Computed values

r2SCAN+D3(BJ) predicts that a 2D sheet of monoclinic Hf4VS8Se2 (Cm, No. 8) (1 layer) has a ⟨d_NN⟩ of 2.494 Å, a thickness t measured between outermost atomic centres of 3.230 Å, a lattice constant a of 3.628 Å and a b-axis length of 31.04 Å.
r²SCAN predicts that a (11-20) slab of rhombohedral NaZr2AsTe2 (R-3m, No. 166) (4.0 Å film) has a ⟨d_NN⟩ of 2.790 Å, a film thickness t from the outermost nuclear positions of 2.900 Å and a shortest interatomic distance of 2.636 Å.
r²SCAN gives the (010) surface of Zr2ZnAl (Amm2) (8.4 Å film) a ⟨d_NN⟩ of 2.686 Å, a film thickness t from the outermost nuclear positions of 6.518 Å and a shortest interatomic distance of 2.548 Å.
GGA-PBEsol predicts that a (010) slab of monoclinic Pt3S4Te2 (C2/m, No. 12) (11.3 Å film) has a ⟨d_NN⟩ of 2.387 Å, a film thickness t from the outermost nuclear positions of 9.012 Å and a shortest interatomic distance of 2.279 Å.
r²SCAN gives the (010) surface of Sr2ZnAl3 (Cm) (9.4 Å film) a ⟨d_NN⟩ of 2.881 Å, a film thickness t from the outermost nuclear positions of 7.512 Å and a shortest interatomic distance of 2.660 Å.
GGA-PBEsol gives the (11-20) surface of HgAs2 (P-3m1) (7.4 Å film) a ⟨d_NN⟩ of 2.588 Å, a film thickness t from the outermost nuclear positions of 6.447 Å and a shortest interatomic distance of 2.459 Å.
r²SCAN gives a (010) slab of monoclinic Ba2CaIn2Sb4 (C2/m, No. 12) (10.2 Å film) a ⟨d_NN⟩ of 3.026 Å, a film thickness t from the outermost nuclear positions of 8.424 Å and a shortest interatomic distance of 2.832 Å.
HSE predicts that a (11-20) slab of rhombohedral Pb4SnSSe4 (R3m, No. 160) (6.4 Å film) has a ⟨d_NN⟩ of 2.705 Å, a film thickness t from the outermost nuclear positions of 4.276 Å and a shortest interatomic distance of 2.391 Å.
r²SCAN predicts that the (010) surface of WAs2 (C2/m) (9.9 Å film) has a ⟨d_NN⟩ of 2.541 Å, a film thickness t from the outermost nuclear positions of 8.631 Å and a shortest interatomic distance of 2.436 Å.
r²SCAN predicts that a (110) slab of half-Heusler VRuSb (F-43m, No. 216) (6.3 Å film) has a ⟨d_NN⟩ of 2.484 Å, a film thickness t from the outermost nuclear positions of 4.715 Å and a shortest interatomic distance of 2.339 Å.
GGA-PBEsol gives a (100) thin film of CuAsSe2 (about 8 Å thick (on the ordered crystal's own axes), with P for the outermost As) a ⟨d_NN⟩ of 2.325 Å, a thickness t measured between outermost atomic centres of 6.048 Å and a nearest-neighbour separation between a substitutional atom and the host film of 2.265 Å.
r²SCAN gives a (100) slab of monoclinic TaNb2Al9 (C2/m, No. 12) (12.8 Å film) a ⟨d_NN⟩ of 2.692 Å, a film thickness t from the outermost nuclear positions of 11.71 Å and a shortest interatomic distance of 2.624 Å.
r²SCAN gives a (010) slab of orthorhombic Sr2CaIr (Pnma, No. 62) (9.7 Å film) a ⟨d_NN⟩ of 2.949 Å, a film thickness t from the outermost nuclear positions of 8.169 Å and a shortest interatomic distance of 2.848 Å.
GGA-PBEsol gives a (010) slab of monoclinic SrMnZrN3 (P2_1/m, No. 11) (9.9 Å film) (remark: doubtful) a ⟨d_NN⟩ of 1.991 Å, a film thickness t from the outermost nuclear positions of 8.456 Å and a shortest interatomic distance of 1.687 Å.
r²SCAN gives the (11-20) surface of Ca4Ag2ZnGa (R-3m) (7.7 Å film) a ⟨d_NN⟩ of 3.074 Å, a film thickness t from the outermost nuclear positions of 5.255 Å and a shortest interatomic distance of 2.967 Å.
r²SCAN predicts that a (100) slab of monoclinic SrSeO3 (P2_1/m, No. 11) (4.2 Å film) has a ⟨d_NN⟩ of 1.855 Å, a film thickness t from the outermost nuclear positions of 2.590 Å and a shortest interatomic distance of 1.697 Å.
HSE gives a (100) slab of orthorhombic Cd2Zn3S3Se2 (Imm2, No. 44) (4.0 Å film) a ⟨d_NN⟩ of 2.341 Å, a film thickness t from the outermost nuclear positions of 3.036 Å and a shortest interatomic distance of 2.251 Å.
r²SCAN predicts that the (100) surface of Lu2Ni2In (P4/mbm) (3.6 Å film) has a ⟨d_NN⟩ of 2.519 Å, a film thickness t from the outermost nuclear positions of 2.605 Å and a shortest interatomic distance of 2.475 Å.
r²SCAN gives a (110) slab of cubic MgCu2In (Fm-3m, No. 225) (6.6 Å film) a ⟨d_NN⟩ of 2.692 Å, a film thickness t from the outermost nuclear positions of 4.767 Å and a shortest interatomic distance of 2.647 Å.
r²SCAN gives the (100) surface of WPd2 (Immm) (4.1 Å film) a ⟨d_NN⟩ of 2.591 Å, a film thickness t from the outermost nuclear positions of 2.721 Å and a shortest interatomic distance of 2.262 Å.
r²SCAN gives a (110) slab of tetragonal Sc3RuAg2 (P4/mmm, No. 123) (6.9 Å film) a ⟨d_NN⟩ of 2.784 Å, a film thickness t from the outermost nuclear positions of 4.627 Å and a shortest interatomic distance of 2.609 Å.
GGA-PBEsol gives a (001) slab of monoclinic SrRuPb2O6 (P2_1/c, No. 14) (8.3 Å film) a ⟨d_NN⟩ of 2.034 Å, a film thickness t from the outermost nuclear positions of 7.766 Å and a shortest interatomic distance of 1.788 Å.
HSE gives a (100) slab of orthorhombic CdZn4Se4Te (Imm2, No. 44) (8.2 Å film) a ⟨d_NN⟩ of 2.461 Å, a film thickness t from the outermost nuclear positions of 7.142 Å and a shortest interatomic distance of 2.407 Å.
r²SCAN gives a (100) slab of tetragonal GaAl2BN4 (I-4, No. 82) (6.3 Å film) a ⟨d_NN⟩ of 1.683 Å, a film thickness t from the outermost nuclear positions of 5.852 Å and a shortest interatomic distance of 1.493 Å.
r²SCAN gives the (001) surface of AgZn4 (I4/mmm) (9.6 Å film) a ⟨d_NN⟩ of 2.674 Å, a film thickness t from the outermost nuclear positions of 7.592 Å and a shortest interatomic distance of 2.652 Å.
GGA-PBEsol predicts that a (110) film of PdAl2 (about 15 Å thick, with Ga for the outermost Al) has a ⟨d_NN⟩ of 2.528 Å, a thickness t measured between outermost atomic centres of 12.43 Å and a nearest-neighbour separation between a substitutional atom and the host film of 2.520 Å.
HSE predicts that the (100) surface of CaSbO4 (P-1) (15.4 Å film) has a ⟨d_NN⟩ of 1.891 Å, a film thickness t from the outermost nuclear positions of 14.99 Å and a shortest interatomic distance of 1.419 Å.
r²SCAN predicts that a (100) slab of tetragonal Ti4NO (I4_1md, No. 109) (10.4 Å film) has a ⟨d_NN⟩ of 2.037 Å, a film thickness t from the outermost nuclear positions of 9.555 Å and a shortest interatomic distance of 1.971 Å.
GGA-PBEsol gives a (100) slab of monoclinic ordered InSe0.5S0.5 (P2/m, No. 10) (9.3 Å film) a ⟨d_NN⟩ of 2.595 Å, a film thickness t from the outermost nuclear positions of 9.085 Å and a shortest interatomic distance of 2.538 Å.
r²SCAN gives a (100) slab of monoclinic Ru5Rh (C2/m, No. 12) (12.3 Å film) a ⟨d_NN⟩ of 2.584 Å, a film thickness t from the outermost nuclear positions of 10.42 Å and a shortest interatomic distance of 2.534 Å.
r²SCAN predicts that the (100) surface of LaNiGe3 (I4mm) (4.4 Å film) has a ⟨d_NN⟩ of 2.532 Å, a film thickness t from the outermost nuclear positions of 2.661 Å and a shortest interatomic distance of 2.335 Å.
r²SCAN predicts that the (001) surface of TlNiO3 (Pnma) (5.2 Å film) has a ⟨d_NN⟩ of 1.945 Å, a film thickness t from the outermost nuclear positions of 4.355 Å and a shortest interatomic distance of 1.839 Å.